Computed values

Crystal & Space group & Functional & Lowest optical phonon at the zone centre (negative if imaginary) [cm⁻¹] \\
\hline
rhombohedral LiAgCl$_{3}$ & R3c & PET-MAD-S 1.6 (machine-learned potential) & 47.74 \\